Simulation summary

Crystal & Space group & Case & Method & Magnetic moment [μB/atom] \\
\hline
alpha-chromia & - & - & WC & 0.0 \\
vanadium carbide & Fm-3m & lattice parameters set to TaC values & WC & 0.0 \\